First-principles data

Calculations on Mn5In3O12 [P1] with r2SCAN+U yield a formation energy per atom of -1.9 eV per atom.
With r2SCAN+rVV10, we obtain for H2Cl2Br2 [P-1] a mean Bader atomic volume of hydrogen of 4.2 Å³, a mean Bader atomic volume of bromine of 32.7 Å³ and a mean Bader atomic volume of chlorine of 31.7 Å³.
Calculations on Pb3O2(OH)Cl [Pmc21] with r2SCAN+rVV10 yield a ∂Eg/∂p of -58.2 meV/GPa, a calculated hydrostatic deformation potential of the gap (dE_g/dlnV) of 1.88 eV, a calculated aV (lowest direct gap) of 1.82 eV and a hydrostatic bulk modulus of 32.3 GPa.
With r2SCAN+rVV10, we obtain for NaK2I3 [Immm] a me* along a of 0.32 m0, a conduction-band effective mass along b of 0.33 m0 and an electron mass parallel to the c-axis of 0.34 m0.
Calculations on ordered W0.5Mo0.5 [P4/nmm] with r²SCAN yield a bulk modulus B0 of 296 GPa.
Calculations on SrCs2H2F2 [I4/mmm] with r2SCAN+rVV10 shifted to the HSE06 gap yield a refractive index at 589 nm (E ⊥ c) of 1.62 and an index of refraction along c at a wavelength of 589 nm of 1.63.
Calculations on ordered Hg0.5Zn0.5S [P-4m2] with r²SCAN yield a me* in the ab plane of 0.12 m0 and an electron mass parallel to the c-axis of 0.14 m0.
Calculations on Sc2Se2O10Te [P2_1/c] with r²SCAN yield a mean Bader atomic volume of scandium of 8.6 Å³, a mean Bader atomic volume of tellurium of 20.5 Å³, a mean Bader atomic volume of selenium of 12.4 Å³ and a mean Bader atomic volume of oxygen of 15.8 Å³.
Calculations on Eu2Sr2P2O [I4/mmm] with r2SCAN+rVV10 yield a net magnetization of 2.0 Bohr magnetons per atom.
Calculations on RbNiUTe3 [P21/m] with r2SCAN+rVV10 yield a Rb 4p electron count per atom (filled states) of 6.0, a DOS-weighted average of E − EF over occupied Rb 4p states of -11.72 eV, a Ni 3d electron count per atom (filled states) of 8.9, a DOS-weighted average of E − EF over occupied Ni 3d states of -1.47 eV, a U 6d electron count per atom (filled states) of 2.6 and a U 5f electron count per atom (filled states) of 2.9.
With r2SCAN+SOC, we obtain for ZnBa2Cl6 [P2_1/c] a spin splitting ΔEVB of 0.00 meV, a spin-splitting coefficient αVB of 0.00 eV Å, a conduction-band spin splitting Δc of 0.00 meV and a conduction-band spin-splitting coefficient α of 0.00 eV Å.
Calculations on RuBa2O2Se2 [C2/m] with r²SCAN yield a formation energy per atom of -1.9 eV per atom.
With r²SCAN, we obtain for Au4Mg2CaSr [R-3m] a nearest-neighbour Mg–Au distance of 2.76 Å, a nearest-neighbour Ca–Au distance of 3.02 Å and a nearest-neighbour Sr–Au distance of 3.26 Å.
Calculations on cubic Laves phase Ir2Lu with r²SCAN yield an unscreened plasma frequency of 2.71 eV, a root-mean-square Fermi velocity of 2.90 ×10⁵ m/s and a ρλ of 21.9 ×10⁻¹⁶ Ω m².
Calculations on BaGeP2 [C2/c] with r2SCAN+rVV10 yield an E_above_hull of 25 meV/atom, an E_coh of 4.10 eV per atom and a volumetric mass density of 4.39 g cm⁻³.
Calculations on BaSrCuSi3 [Fmmm] with r²SCAN yield an interband contribution to ε2 at 0.5 eV of 14, an interband contribution to ε2 at 0.75 eV of 19, an interband contribution to ε2 at 1 eV of 12, an interband contribution to ε2 at 1.25 eV of 10, an interband contribution to ε2 at 1.5 eV of 12 and an interband contribution to ε2 at 2 eV of 9.5.
Calculations on C20H14O2 [P-1] with r2SCAN+rVV10 yield a cell volume per atom of 9 Å3/atom.
Calculations on TiCu3LiS4 [P-43m] with r²SCAN yield a Cu 3d electron count per atom (filled states) of 9.7, a Cu 3d-band center vs. VBM (occupied states) of -2.05 eV, a Ti 3d electron count per atom (filled states) of 2.9, a Ti 3d-band center vs. VBM (occupied states) of -3.01 eV, a S 3p electron count per atom (filled states) of 4.9 and a S 3p-band center vs. VBM (occupied states) of -3.74 eV.
With HSE06, we obtain for Sb4As3 [R-3m] a calculated SOC-corrected band gap of 0.00 eV.
With r2SCAN+rVV10, we obtain for C14H10CdN2O5 [P2/c] a volumetric mass density of 2.12 g cm⁻³.
Calculations on Ga6CoY [P4/mmm] with r²SCAN yield a Ga 4p electron count per atom (filled states) of 2.1 and a DOS-weighted average of E − EF over occupied Ga 4p states of -3.96 eV.
Calculations on TaMnAl2 [P4mm] with r²SCAN yield a calculated band gap Eg of 0.0 eV.
Calculations on BiHgF5 [C2/c] with r²SCAN yield a hole effective mass at 14 degrees from the direction perpendicular to the ab plane of 1.4 m0, a hole effective mass mh* at 14° from [100] of 2.6 m0 and a hole effective mass along the b axis of 14 m0.
Calculations on Ru2YGe2B [P4/mmm] with r²SCAN yield an ε′(633 nm) of 2.1 and an imaginary dielectric function ε2(633 nm) of 12.